Simulation summary

polar o-HfO2 with 6.25% of the cations replaced by Y and 1.56% of the O sites left vacant as compensation, (111) layer biaxially strained by -3%, one Hf30Y2O63 quasirandom cell, no configurational averaging by DFT-LDA (remark: not checked against measurements) -> mean static permittivity (at fixed strain) 20.8, static permittivity normal to the film (at fixed strain) 21.7, mean optical permittivity 5.11, static permittivity along the long axis a (at fixed strain) 18.0, static permittivity along b (at fixed strain) 21.7, static permittivity along the polar axis c (at fixed strain) 22.6
tetragonal (P42/nmc) Hf0.5Zr0.5O2 with La on 3.12% of the cation sites, Al on 3.12% of the cation sites and compensating vacancies on 1.56% of the O sites, stress-free, one quasi-random Hf15Zr15LaAlO63 cell by DFT (r2SCAN) (remark: the same calculation in r2SCAN+rVV10 missed its lab check; the tetragonal cell is distorted, and is tetragonal only on average; the cell is held, and may deform if free) -> mean static permittivity (at fixed strain) 33.9, lowest principal static permittivity (at fixed strain) 26.8, middle principal static permittivity (at fixed strain) 30.5, highest principal static permittivity (at fixed strain) 44.6
tetragonal (P42/nmc) Hf0.5Zr0.5O2 with Sc on 6.25% of the cation sites and Ta on 6.25% of the cation sites, stress-free, one quasi-random Hf14Zr14Sc2Ta2O64 cell by DFT (PBEsol) (remark: the same calculation in r2SCAN+rVV10 missed its lab check) -> mean static permittivity (at fixed strain) 64.2, lowest principal static permittivity (at fixed strain) 19.6, middle principal static permittivity (at fixed strain) 82.4, highest principal static permittivity (at fixed strain) 90.5
molybdenum-doped monoclinic Hf0.5Zr0.5O2, S.G. P21/c, cation-site fractions 12.5% Mo and 6.25% compensating vacancies, zero external stress, random alloy modelled by one Zr14Hf12Mo4O64 SQS by DFT (r2SCAN) -> mean static permittivity (at fixed strain) 20.7, lowest principal static permittivity (at fixed strain) 16.9, middle principal static permittivity (at fixed strain) 21.8, highest principal static permittivity (at fixed strain) 23.4
Ce-doped tetragonal ZrO2 (P42/nmc) with 12.5% of the cation sites substituted, in-plane cell vectors of the polar phase's (111) plane scaled by +2% biaxial strain, own orientation of lowest energy, one special quasi-random Zr28Ce4O64 cell by DFT (PBEsol) (remark: the same calculation in r2SCAN+rVV10 missed its lab check; the tetragonal cell is distorted, and is tetragonal only on average) -> mean static permittivity (at fixed strain) 69.3, static permittivity normal to the film (at fixed strain, with its fourfold axis at about 55° to the film's normal) 31.6, lowest principal static permittivity (at fixed strain) 22.1, middle principal static permittivity (at fixed strain) 37.0, highest principal static permittivity (at fixed strain) 148.9
rutile TiO2 with 2 Al for Ti and 1 O vacancy in 16 formula units, lowest arrangement found, (101) film strained 50% of the way to the lattice of RuO2, space group P1, the ideal rutile cell's axes, single domain at 0 K and fixed strain by r2SCAN+rVV10 with PBEsol's Born charges and ε∞ (remark: this method missed its lab check; the rutile cell can't hold a distortion that may lower it; a very soft mode makes the permittivity uncertain normal to the film; for one orientation of the dopants; the cell is polar, so this may be a frozen ferroelectric's response; undoped rutile TiO2 comes out much too soft) -> mean static permittivity 233, static permittivity normal to the film 412, static permittivity along a 88.1, static permittivity along b 81.6, static permittivity along c 530
tetragonal (P42/nmc) HfO2 with uncompensated vacancies on 1.56% of the O sites, clamped to the polar phase's (111) plane at 0% biaxial strain, in its own lowest orientation, Hf32O63 cell by DFT-LDA (remark: the same calculation in r2SCAN+rVV10 missed its lab check; functionals disagree widely) -> mean static permittivity (at fixed strain) 59.9, static permittivity normal to the film (at fixed strain, with its fourfold axis at about 55° to the film's normal) 61.9, lowest principal static permittivity (at fixed strain) 18.1, middle principal static permittivity (at fixed strain) 74.6, highest principal static permittivity (at fixed strain) 87.1
rutile TiO2 with 1 Ge for Ti in 8 formula units, (101) film clamped to the lattice of RuO2, space group P-1, the ideal rutile cell's axes, single domain at 0 K and fixed strain by DFT-LDA (remark: the same calculation in r2SCAN+rVV10 missed its lab check; undoped rutile TiO2 comes out much too soft) -> mean static permittivity 130, static permittivity normal to the film 146, static permittivity along a 146, static permittivity along b 111, static permittivity along c 133